| Crystal | Space group | Method | Result |
|---|---|---|---|
| Ti15VO24 | P1, triclinic | r²SCAN+U | density 4.44 g/cm3; formation energy ΔE_cp relative to the most competing phases 9 meV atom⁻¹ |
| Na2ZnSn | Cmcm, orthorhombic | r²SCAN | density 3.62 g/cm3; formation energy ΔE_cp relative to the most competing phases 24 meV atom⁻¹; E_coh 1.93 eV atom⁻¹; DOS at E_F 0.09 per eV per atom |
| SrSnNbN3 | P2/c | r²SCAN | density 5.70 g/cm3; formation energy ΔE_cp relative to the most competing phases -2 meV atom⁻¹; E_coh 5.20 eV atom⁻¹ |
| Be3Sb2P4 | P21/c | r²SCAN+rVV10 | density 3.78 g/cm3; formation energy ΔE_cp relative to the most competing phases 70 meV atom⁻¹; E_coh 3.72 eV atom⁻¹ |
| CdMoTe2 | Cm, monoclinic | r²SCAN+rVV10 | density 6.33 g/cm3; formation energy ΔE_cp relative to the most competing phases 57 meV atom⁻¹; E_coh 3.41 eV atom⁻¹; DOS at E_F 0.27 per eV per atom |
| La2PdSiO6 | I4mm | r²SCAN | density 6.90 g/cm3; formation energy ΔE_cp relative to the most competing phases 303 meV atom⁻¹; E_coh 6.07 eV atom⁻¹ |
| Ba2SrCa2(BO3)3Cl | C222_1, orthorhombic | r²SCAN | density 4.04 g/cm3; formation energy ΔE_cp relative to the most competing phases 26 meV atom⁻¹; E_coh 6.15 eV atom⁻¹ |
| LiNbFe2P2 | P4mm, tetragonal | r²SCAN | density 5.79 g/cm3; E_coh 4.63 eV atom⁻¹; DOS at E_F 0.283 per eV per atom |
| SrFe2O3(OH)2·9H2O | P-1, triclinic | r²SCAN+rVV10 | density 2.35 g/cm3; formation energy ΔE_cp relative to the most competing phases 46 meV atom⁻¹; E_coh 3.92 eV atom⁻¹ |
| Sc3Se3S | P-1, triclinic | r²SCAN+rVV10 | density 4.40 g/cm3; formation energy ΔE_cp relative to the most competing phases 4 meV atom⁻¹; E_coh 5.45 eV atom⁻¹; DOS at E_F 0.31 per eV per atom |
| Y3ZrO6 | R-3 | r²SCAN | density 5.20 g/cm3; formation energy ΔE_cp relative to the most competing phases 88 meV atom⁻¹; E_coh 7.18 eV atom⁻¹ |
| MgMnScO4 | P2_12_12_1, orthorhombic | r²SCAN+U | density 3.96 g/cm3; formation energy ΔE_cp relative to the most competing phases 39 meV atom⁻¹ |
| Ag4PtSe3 | P3, trigonal | r²SCAN+rVV10 | density 8.84 g/cm3; formation energy ΔE_cp relative to the most competing phases 52 meV atom⁻¹; E_coh 3.52 eV atom⁻¹; DOS at E_F 0.28 per eV per atom |
| Tm2GeTe4 | P1, triclinic | r²SCAN+rVV10 | density 6.96 g/cm3; formation energy ΔE_cp relative to the most competing phases 19 meV atom⁻¹ |
| BaSrTiF6 | P2_1/m, monoclinic | r²SCAN+U | density 4.53 g/cm3; formation energy ΔE_cp relative to the most competing phases 176 meV atom⁻¹ |
| Ga2Ge7 | Pmna, orthorhombic | r²SCAN | density 5.36 g/cm3; formation energy ΔE_cp relative to the most competing phases 30 meV atom⁻¹; E_coh 3.62 eV atom⁻¹; DOS at E_F 0.12 per eV per atom |
| CoNi2Ge2 | P2_12_12_1, orthorhombic | r²SCAN | density 8.59 g/cm3; formation energy ΔE_cp relative to the most competing phases 28 meV atom⁻¹; E_coh 4.54 eV atom⁻¹; DOS at E_F 0.47 per eV per atom |
| BiPtAlSe4 | P4/nmm | r²SCAN+rVV10 | density 7.05 g/cm3; formation energy ΔE_cp relative to the most competing phases 333 meV atom⁻¹; E_coh 3.63 eV atom⁻¹; DOS at E_F 0.19 per eV per atom |
| BaNi2SiO6 | P21/m | r²SCAN+U | density 4.82 g/cm3; formation energy ΔE_cp relative to the most competing phases 58 meV atom⁻¹ |
| Nb2VSe9 | P-1, triclinic | r²SCAN+rVV10 | density 6.18 g/cm3; formation energy ΔE_cp relative to the most competing phases 37 meV atom⁻¹; E_coh 4.28 eV atom⁻¹; DOS at E_F 0.17 per eV per atom |
| CuNbO2(CO3) | P2_1, monoclinic | r²SCAN+rVV10 | density 4.13 g/cm3; formation energy ΔE_cp relative to the most competing phases 111 meV atom⁻¹; E_coh 5.91 eV atom⁻¹ |
| PdTe4 | P2/m, monoclinic | r²SCAN+rVV10 | density 7.37 g/cm3; formation energy ΔE_cp relative to the most competing phases 28 meV atom⁻¹; E_coh 3.07 eV atom⁻¹; DOS at E_F 0.37 per eV per atom |
| ErMo3 | P2_1/m, monoclinic | r²SCAN | density 9.92 g/cm3; DOS at E_F 0.71 per eV per atom |
| V2AgAl | I4/mmm, tetragonal | r²SCAN | density 6.21 g/cm3; E_coh 3.85 eV atom⁻¹; DOS at E_F 0.50 per eV per atom |
| Rh3Te8 | P2/m, monoclinic | r²SCAN | density 7.79 g/cm3; formation energy ΔE_cp relative to the most competing phases 12 meV atom⁻¹; E_coh 3.52 eV atom⁻¹; DOS at E_F 0.43 per eV per atom |
| Cd17Br32 | R-3m | r²SCAN+rVV10 | density 5.26 g/cm3; formation energy ΔE_cp relative to the most competing phases 34 meV atom⁻¹; E_coh 2.42 eV atom⁻¹ |
| Sc2InN3 | Amm2, orthorhombic | r²SCAN | density 5.34 g/cm3; formation energy ΔE_cp relative to the most competing phases 110 meV atom⁻¹; E_coh 5.51 eV atom⁻¹; DOS at E_F 0.06 per eV per atom |
| SrHgSn | P63mc | r²SCANh | density 7.74 g/cm3; formation energy ΔE_cp relative to the most competing phases -37 meV atom⁻¹ |
| ZrVGe | P-62m, hexagonal | r²SCAN | density 6.86 g/cm3; formation energy ΔE_cp relative to the most competing phases 69 meV atom⁻¹; E_coh 5.43 eV atom⁻¹; DOS at E_F 0.54 per eV per atom |
| Sr4CuO5 | Immm | r²SCAN | density 5.26 g/cm3; formation energy ΔE_cp relative to the most competing phases 10 meV atom⁻¹; E_coh 5.10 eV atom⁻¹ |
| LiBiO2(OH)2 | P2_1/c, monoclinic | r²SCAN+rVV10 | density 6.30 g/cm3; formation energy ΔE_cp relative to the most competing phases -4 meV atom⁻¹; E_coh 3.82 eV atom⁻¹ |
| YNb3O6 | P6_322, hexagonal | r²SCAN | density 6.03 g/cm3; E_coh 7.04 eV atom⁻¹ |